| Formula | Symmetry | System | Theory | Result |
|---|---|---|---|---|
| Sr₂₃SiO₂₄ | Pm, No. 6 | neutral Sr vacancy, Sr-rich conditions | DFT (r2SCAN) | E_f -0.18 eV |
| MgZn₄Se₅ (magnesium zinc selenide) | Pmn2₁, No. 31 | - | DFT (r2SCAN) | magnetic moment per atom 0.00 μB/atom |
| Cd31CmPTe23S8 | Cm | - | hybrid DFT (HSE06) | theoretical direct band gap 1.51 eV |
| Rb₂YPd₅As₂ (rubidium yttrium palladium arsenide) | Cmcm, No. 63 | - | DFT (r2SCAN) | theoretical density 6.90 g/cm^3; E_hull (compound itself excluded from the hull) 3 meV per atom; atomisation energy per atom 3.87 eV atom⁻¹; Fermi-level density of states 0.36 per eV per atom |
| SiOS | C2, No. 5 | - | DFT (r2SCAN) | modulus of rigidity 14 GPa; Young's modulus E 30 GPa |
| Cs2MgCl4 | Pnma | - | r2SCAN+rVV10 | formation energy from the elements -2.32 eV atom⁻¹ |
| CsLiCa₂Tc₂O₁₀ | P4/nmm, No. 129 | - | DFT (r2SCAN) | incompressibility 39 GPa |
| NbO(AsO4) | Pna21 | - | hybrid DFT (HSE06) | theoretical direct band gap 4.43 eV |
| MoB (molybdenum monoboride) | I4₁/amd, No. 141 | (114) facet | DFT (r2SCAN) | surface formation energy 3.06 J m-2 |
| Y₅GaTe₄ (yttrium gallium telluride) | P-1, No. 2 | - | r2SCAN+rVV10 | incompressibility 63 GPa |
| Ni-Pt compound Ni₂Pt | I4/mmm, No. 139 | - | DFT (r2SCAN) | magnetic moment per atom 0.61 μB/atom |
| Co₃(PO₄)₂ (cobalt orthophosphate) | Cmce, No. 64 | ion: Cu, by: interstitial, directions: 1 | a learned potential (on structures that it relaxed and DFT didn't) | copper interstitial migration energy along the most favorable pathway (machine-learning potential) 1.64 eV |